Simulation summary

At the r²SCAN level, HCoOCl(11-20) (space group P63mc) (8.2 Å slab) shows an electron affinity (EA) of 4.59 eV.
At the r²SCAN level, hexagonal gadolinium oxysulfide(10-11) (space group P-3m1) (5.9 Å slab) shows an electron affinity (EA) of 1.60 eV.